Simulation summary

Task: estimate the DFT (PBEsol) result for the Σ5 (001) twist grain boundary in L12 Al3Sc (remark: not checked against measurements; the cut leaves faces that lie above the crystal's plain ones).
Answer: work of separation 2.28 J/m²

Q: What does r2SCAN+rVV10 give for one Sc atom on a free-standing graphene membrane with a H-terminated nanopore made by removing one six-membered ring, with 6 rim atoms bearing one H each (where it lands) (remark: this method missed its lab check)?
A: The distance from the sheet's mid-plane is 1.77 Å.

Task: estimate the RPBE result for C (Fd3̄m, No. 227) (in tension along [110], other stresses relaxed).
Answer: true tensile stress (at 1% tensile strain) 10.7 GPa, true tensile stress (at 2.5% tensile strain) 25.4 GPa, true tensile stress (at 5% tensile strain) 46.8 GPa, true tensile stress (at 7.5% tensile strain) 64.6 GPa, true tensile stress (at 10% tensile strain) 78.9 GPa and true tensile stress (at 12.5% tensile strain) 90.2 GPa

Q: What does r2SCAN meta-GGA give for an In atom (bonded to 5 O; 3.73 Å from the defect) at interstitial H (charge +1; as a hydroxyl; nearest metals Ga at 2.4 Å, In at 2.7 Å, Zn at 2.9 Å, In at 2.9 Å and Zn at 3.2 Å) in amorphous InGaZnO₄ with a low mass density of 4.75 g cm⁻³ (remark: such values missed their lab check, which had only other elements; a learned potential made the glass)?
A: The quadrupole coupling C_Q of ¹¹⁵In is 234 MHz and the field-gradient asymmetry η is 0.71.

Task: estimate the HSE06-D3(BJ)//r2SCAN+rVV10 result for the reaction Hf-O-H* + LaCp3 → Hf-O-La(C5H5)2* + CpH (next cycle's ligand exchange; following O-H* + HfCl4 → O-HfCl3* + HCl and then O-HfCl3* + H2O → O-HfCl2(OH)* + HCl and then O-HfCl2(OH)* + H2O → O-HfCl(OH)2* + HCl and then O-HfCl(OH)2* + H2O → O-Hf(OH)3* + HCl; the grafted Hf is bonded to one O and one OH of the surface) on α-cristobalite SiO₂(101) with 4.9 Q3 silanols (single Si-OH) per nm² (1.63 nm² cell) (remark: not checked against measurements).
Answer: adsorption energy before reaction (negative if bound) -1.53 eV, reaction energy (from the separated reactants to the separated products) -0.37 eV, reaction energy (from the separated reactants to the separated products, at the best site found) -0.75 eV, reaction energy (from the separated reactants to the adsorbed products, before desorption) -1.33 eV and desorption energy of the gaseous product 0.96 eV

Q: What does RPBE//rev-vdW-DF2 give for the elementary step CH₂C(CH₂)N* + * → CH₂CN* + CH₂* on Si-terminated NiSi₂(111) (remark: not checked against measurements)?
A: The reaction energy (each species adsorbed separately) is 1.10 eV.

Q: What does ωB97X-D3(BJ) give for the product adduct in the gas-phase ligand-exchange reaction of TiBr₄ with AlH(CH₃)₂ to give TiHBr₃ and Al(CH₃)₂Br (singlet)?
A: The Ti-Br distance (bond that the reaction breaks) is 2.54 Å, the Ti-Br Mayer bond order (bond that the reaction breaks) is 0.70, the Al-H distance (bond that the reaction breaks) is 4.46 Å, the Al-H Mayer bond order (bond that the reaction breaks) is 0.00, the Ti-H distance (bond that the reaction forms) is 1.63 Å and the Ti-H Mayer bond order (bond that the reaction forms) is 0.95.

Task: estimate the r2SCAN-D4/SMD//B3LYP-D4 result for the aqueous cleavage of the Si-N bond of Si(OH)3-N(SiH3)2 (a cluster model of silicon nitride) by water (helped by NH3) (3 further explicit waters, etchant at 1 mol/L, associative path) (remark: this method missed its lab check).
Answer: Gibbs energy of the reactant complex relative to the separated reactants (25 °C) -1.5 kJ/mol, Gibbs energy of the first transition state relative to the separated reactants (Si-O forms and H transfer, 25 °C) 48.5 kJ/mol, Gibbs energy of the intermediate relative to the separated reactants (adduct, 25 °C) 39.8 kJ/mol, Gibbs energy of the second transition state relative to the separated reactants (Si-N breaks and H transfer, 25 °C) 59.6 kJ/mol and Gibbs energy of the product complex relative to the separated reactants (25 °C) -14.1 kJ/mol